CuSrPF [P4/mmm, No. 123] | r²SCAN+rVV10, from the optical spectrum | plasma energy of the free electrons 2.48 eV
BaMn2Te6 [I4/mmm] | r²SCAN+rVV10, from the optical spectrum | plasma energy of the free electrons 5.62 eV